DFT results

O diffusion along the Σ19 (331)[1-10] symmetric tilt grain boundary in fcc Cu
functional: RPBE
remark: the same calculation in r2SCAN missed its lab check
segregation energy from the Cu lattice interior, most stable bulk site as reference (negative = stable segregation): -0.89 eV